Calculations on MoFeP in Pnma (uniaxial [001] strain of +1.5%, laterally clamped) with DFT (PBEsol) yield a mean density of states in a window of roughly ±0.4 eV centred on E$_F$ of 0.828 states/eV per atom, a strain energy E$_s$ of 4.096 meV/atom and a uniaxial normal stress (compression negative) of 7.504 GPa.
With r2SCAN meta-GGA, we obtain for Nb$_3$AsP$_2$ in Cm (Cm ordered phase, 25% dissimilar pairs) a mean density of states in a window of roughly ±0.4 eV centred on E$_F$ of 0.230 states/eV per atom.
Calculations on In in Cmme (at 1 GPa) with DFT (PBE) yield a mean density of states in a window of roughly ±0.4 eV centred on E$_F$ of 0.467 states/eV per atom.
With DFT (PBEsol), we obtain for ZrMn$_6$Al$_3$As$_3$ in P$\bar{6}$m2 (under biaxial strain of +4.5% in the (0001) plane) a mean density of states in a window of roughly ±0.4 eV centred on E$_F$ of 0.578 states/eV per atom, a spin polarisation of the electronic states near the Fermi level of -6.44 %, a maximum local spin moment of 2.113 μB, a strain energy E$_s$ of 56.44 meV/atom and a direction-averaged in-plane stress σ$_{ip}$ (positive for tension) of 13.39 GPa.
Calculations on ZrMo$_3$Te$_8$ in Pm (under an applied pressure of 0.5 GPa) with vdW-DF-cx yield a mean density of states in a window of roughly ±0.4 eV centred on E$_F$ of 0.521 states/eV per atom.
With PBE+D3(BJ), we obtain for Mo3ReS4Se4 in P-6m2 a mean density of states in a window of roughly ±0.4 eV centred on E$_F$ of 0.248 states/eV per atom, a spin polarisation of the electronic states near the Fermi level of 18.11 % and a maximum local spin moment of 0.410 μB.
Calculations on ZrWN$_2$ in P$\bar{6}$ (under biaxial strain of -3% in the (0001) plane) with SCAN yield a mean density of states in a window of roughly ±0.4 eV centred on E$_F$ of 0.150 states/eV per atom.
Calculations on VNbN$_2$ in P3m1 (under an applied pressure of 10 GPa) with DFT-LDA yield a mean density of states in a window of roughly ±0.4 eV centred on E$_F$ of 0.556 states/eV per atom.